Task: estimate the r²SCAN+rVV10 result for NiFe<sub>2</sub>O<sub>4</sub>(010) [spinel (110)] deposited on BaSnO<sub>3</sub>(110), fit 2.
Answer: work of separation 2.91 J/m², shortest distance across 1.87 Å and interface dipole 0.416 eV

Task: estimate the r²SCAN+rVV10 result for P21/m TiS3(001) on R-3c Al2O3(0001), fit 4.
Answer: work of separation 0.554 J/m², shortest distance across 2.58 Å and interface dipole -0.897 eV

Q: What does DFT-r2SCAN give for Hf2Ti2N3 (C2/m)?
A: The volume is 12 Å³/atom.

Q: What does r²SCAN+rVV10 with HSE06 band edges give for I41/amd TiO2(101) on Cmcm MgTi2O5(001)?
A: The valence offset (film less substrate) is 0.109 eV and the conduction offset (film less substrate) is -0.748 eV.

Q: What does r²SCAN+rVV10 give for MgS(100) deposited on CdSnP<sub>2</sub>(100)?
A: The work of separation is 0.280 J/m², the shortest distance across is 2.17 Å and the interface dipole is -0.359 eV.

Q: What does r²SCAN+rVV10 give for WTe<sub>2</sub>(001) deposited on BeSe(111)A, fit 2 (remark: this method failed a lab check: work of separation)?
A: The work of separation is 0.350 J/m².

Task: estimate the r²SCAN with hybrid band edges result for an a-Nb<sub>0.8</sub>Sc<sub>0.2</sub>O<sub>2.3</sub>/GaN stack (remark: a learned potential made the glass; this method failed a lab check: barrier for electrons).
Answer: electron barrier 0.882 eV

Task: estimate the r²SCAN+rVV10 result for LiTaO<sub>3</sub>(11-20) deposited on Gd<sub>2</sub>O<sub>3</sub>(110).
Answer: work of separation 2.19 J/m², shortest distance across 1.93 Å and interface dipole 1.59 eV

Q: What does r²SCAN+rVV10 give for Ag(111) deposited on CaMgC<sub>2</sub>O<sub>6</sub>(21-34)?
A: The shortest distance across is 2.44 Å and the interface dipole is 0.531 eV.

Q: What does r²SCAN+rVV10 with HSE06 band edges give for hexagonal GaN(11-20) on an InGaP<sub>2</sub>(112) [zincblende (110)] substrate?
A: The valence offset (film less substrate) is -1.36 eV and the conduction offset (film less substrate) is 0.0634 eV.

Task: estimate the DFT-r2SCAN result for Er<sub>3</sub>Si<sub>5</sub> in contact with BAs(001).
Answer: interface energy 0.291 J/m²

Q: What does r²SCAN+rVV10 give for hexagonal Co(0001) deposited on Au(111)?
A: The work of separation is 3.00 J/m², the shortest distance across is 2.51 Å and the contact potential is -0.316 eV.